DFT results

Crystal	Space group	Case	Method	Remark	Result	experiment
MoRe3S4Te4	R3m	Cl substituting for S (next to 3 Re), 1 in 8	r²SCAN	-	cell parameter a 7.152 Å; unit-cell parameter c 17.77 Å; ⟨d_NN⟩ (dopant site, 3-fold coordination) 2.408 Å; relative change in volume per atom -0.089 %	-
Sc2Ge2S5	P-3m1, No. 164	2D slab, 1 layer	LDA	-	CBM depth below vacuum 5.27 eV	-
B1 silver chloride	-	(0 0 1)-oriented surface, 16.6 Å film	r²SCAN	-	CBM depth below vacuum 4.15 eV	AgCl (Fm-3m): electron affinity = 3 eV
B2 TiZn	Pm-3m	(110) surface, 10.9 Å film	LDA	doubtful: it includes the strain energy of another functional's geometry	E_surf 2.26 J/m²	-
SnSi7Ge8	Pm, No. 6	neutral Si antisite on the Ge site (site 7 of 8), 32-atom cell	PBEsol	-	calculated highest occupied to lowest unoccupied eigenvalue gap 0.159 eV	-
Co3NiSi8	I4/mmm, No. 139	neutral interstitial O atom, 24-atom cell	PBE	-	electronic density of states near the Fermi level (within about 0.4 eV) 0.209 states/eV per atom	-
InGaSe2	P63mc, No. 186	-	PBE+D3(BJ)	-	cell parameter a 3.892 Å; unit-cell parameter c 16.41 Å; ρ 5.283 g/cm^3; average nearest-neighbour interatomic distance 2.570 Å; average spacing between neighboring layers 8.207 Å	-
SnSiC2	I-42d, No. 122	(1 1 0)-oriented surface, 10.1 Å film	PBE	-	E_surf 2.27 J/m²	-